| formula | symmetry | functional | calculated density [g/cm^3] | energy relative to competing phases [meV atom⁻¹] | atomisation energy per atom [eV/atom] |
|---|---|---|---|---|---|
| Ag2BaS4Si | I222 | r²SCAN | 4.56 | -26 | 4.10 |